| Compound | Space group | Case | Method | Remark | Result | measured |
|---|---|---|---|---|---|---|
| B2 RuGa | - | (221) slab | r2SCAN | - | WF 4.8 eV | - |
| monoclinic Mg7Al22O40 | Cm, #8 | - | r2SCAN | - | incompressibility 202 GPa | - |
| wurtzite-derived Mg2SbN3 | - | (100) slab | HSE06, as a correction to r²SCAN+rVV10 | - | IP_HSE06 5.47 eV; EA (HSE06, most stable surface) 2.57 eV | - |
| monoclinic Ga2Si2O7 | P21/c, #14 | - | r2SCAN | - | degree of elongation of the equilibrium particle shape 1.19; flatness of the Wulff polyhedron 1.287; proportion of the equilibrium particle surface occupied by the dominant facet type 38 %; average surface energy γ_avg of the Wulff particle 0.99 J/m²; formation energy of a 5 nm nanoparticle -2.470 eV/atom; sphericity of the equilibrium crystal shape 0.86 | - |
| orthorhombic BaB2Se6 | Cmce, #64 | (001) slab | r²SCAN+rVV10 | - | surface energy σ 0.1 J/m² | - |
| rhombohedral Mg2Co3Si | R-3m, #166 | (10-11) slab | r2SCAN | - | WF 3.4 eV | - |
| TaPt6Al | P4/mmm | (001) surface | r2SCAN | - | surface energy σ 2.1 J/m² | - |
| tetragonal Zr4CuP | P4/mcc, #124 | (310) slab | r2SCAN | - | WF 3.6 eV | - |
| orthorhombic LiNd2Ni11Ge8 | Amm2, #38 | no spin | r2SCAN | - | cell volume per atom 14 Å3/atom | - |
| BaSr11V24O72 | Pm | - | r2SCAN | - | mass density 4.25 g/cc; E_compound − E_competing phases 4 meV per atom; E_coh 5.95 eV/atom | - |
| ScTiN2 | R-3m | - | r2SCAN | - | incompressibility 254 GPa | - |
| monoclinic Cs4ZrTe4 | C2/c, #15 | - | r²SCAN+rVV10 | - | calculated energy gap 2.6 eV | - |
| Zr9Mo4B | P63/mmc | (0001) surface | r2SCAN | - | WF 3.3 eV | - |
| orthorhombic TaCoNi2 | Amm2, #38 | (122) slab | r2SCAN | - | surface energy σ 2.8 J/m² | - |
| tetragonal hafnium silicate | I41/amd, #141 | - | G₀W₀@r²SCAN (with r²SCAN's spin-orbit coupling added) | - | calculated offset of the smallest direct gap above the band gap in G0W0 with SOC 0.38 eV | - |
| trigonal NaCu4S4 | P-3m1, #164 | - | r2SCAN | - | mass density 4.46 g/cc; E_compound − E_competing phases 8 meV per atom; E_coh 3.64 eV/atom; D(EF) 0.24 per eV per atom | - |
| In2S5 | P21/c | - | DD-r²SCANH with spin-orbit coupling | - | calculated energy gap 3.5 eV | - |
| orthorhombic BaDy2MnO5 | Pnma, #62 | (011) slab | r²SCAN+U | 4f levels left out | ionization potential (IP) 3.0 eV | - |
| monoclinic Au8Zn2Sb | C2/m, #12 | - | r2SCAN | - | magnetization M 0.0 μB per atom | - |
| orthorhombic SrAg2GeSe4 | I222, #23 | - | r2SCAN | - | formation energy per atom -0.8 eV/atom | - |
| zinc-blende AlAs | F-43m | - | QSGW with the vertex | - | quasiparticle band gap from QSGW including vertex corrections 2.54 eV; Eg^dir (QSGW + vertex) 3.27 eV | band gap = 2.23 eV, smallest direct gap = 3.02 eV (298 K, at zone centre) |
| orthorhombic ZrTiSi2 | Pmn21, #31 | (011) slab, slab: large | RPBE | - | RPBE adsorption energy of H -1.186 eV | - |
| orthorhombic K2CuNbSe4 | Fddd, #70 | - | r²SCAN+rVV10 | - | formation energy per atom -1.1 eV/atom | - |
| Sc3SiTe2 | C2/m | - | r2SCAN | - | degree of elongation of the equilibrium particle shape 1.01; flatness of the Wulff polyhedron 1; proportion of the equilibrium particle surface occupied by the dominant facet type 67 %; average surface energy γ_avg of the Wulff particle 0.57 J/m²; formation energy of a 5 nm nanoparticle -1.071 eV/atom; sphericity of the equilibrium crystal shape 0.81 | - |